First-principles data

| Formula | Symmetry | Case | Theory | Remark | Highest optical phonon frequency at Γ [cm^-1] |
|---|---|---|---|---|---|
| ilmenite-type CaO3Sn | - | +2% biaxial strain parallel to (0001), zero out-of-plane strain | r2SCAN | without LO-TO splitting | 593 |
| C3Si3Sn2 | Pm, #6 | -0.5% isotropic strain within the (100) plane | PBEsol | without LO-TO splitting | 1022 |
| α-OPb | P4/nmm, #129 | -0.8% strain applied along the [100] axis | LDA | without LO-TO splitting | 445 |
| Cu4SnPbTe6 | Cm | - | PBEsol | without LO-TO splitting | 186 |